First-principles data

formula & space group & system & method & density of states within about 0.4 eV of the Fermi energy [states/eV per atom] \\
\hline
Mn5Si3-type Y$_5$Si$_3$ & - & Pb substitutional on Si (Pb$_\text{Si}$), 1 out of 12 & optB86b-vdW & 0.671 \\
Y$_3$Ir$_2$In$_4$ intermetallic & No. 174 & neutral Y monovacancy (V$_\text{Y}$), 27-atom simulation cell & PBEsol & 0.622 \\